* PtCoNiSi6 (Imm2, #44): r2SCAN meta-GGA energy of formation -0.42 eV/atom
* Ti5Mg3 (Cmmm, #65): PET-OMAD-S (machine-learned potential) energy of formation 0.19 eV/atom
* SnZn5Te6 (P3m1, #156): r2SCAN meta-GGA energy of formation -0.45 eV/atom
* TaNbC2 (P-3m1, #164): r2SCAN meta-GGA energy of formation -0.58 eV/atom
* Cu2ZnZrSSe3 (P1, #1): PET-MAD-S 1.6 (machine-learned potential) energy of formation -0.82 eV/atom
* Nb2V2Si3 (C2/m, #12): DFT-LDA (remark: doubtful: it includes the strain energy of another functional's geometry) energy of formation -0.39 eV/atom
* Al4Ir3RhCo2 (Amm2, #38): r2SCAN meta-GGA (remark: doubtful: it includes the strain energy of another functional's geometry) energy of formation -0.55 eV/atom
* Pb2SnZnS4 (P4/mmm, #123): WC (remark: doubtful: it includes the strain energy of another functional's geometry) energy of formation -0.43 eV/atom
* LaCoC2 (P4/nmm, #129): revTPSS (remark: doubtful: it includes the strain energy of another functional's geometry) energy of formation -0.16 eV/atom
* T′-La2CuO4: GGA-PBEsol energy of formation -2.68 eV/atom
* Mg2CdZnS4 (Cm): r2SCAN meta-GGA energy of formation -1.26 eV/atom
* PbHgSSe (P3m1): RPA@r2SCAN (remark: doubtful: it includes the strain energy of another functional's geometry) energy of formation -0.27 eV/atom
* ZrNi2P2 (I4/mmm, #139): HSE06 hybrid DFT (remark: doubtful: it includes the strain energy of another functional's geometry) energy of formation -0.98 eV/atom
* HfIrGa5 (P4/mmm, #123): r2SCAN+D3(BJ)+SOC energy of formation -0.44 eV/atom
* TeO2Cl2 (Fdd2): DFT-LDA (remark: doubtful: it includes the strain energy of another functional's geometry) energy of formation -0.56 eV/atom
* LuFeC2 (P4/nmm, #129): GGA-PBEsol energy of formation -0.32 eV/atom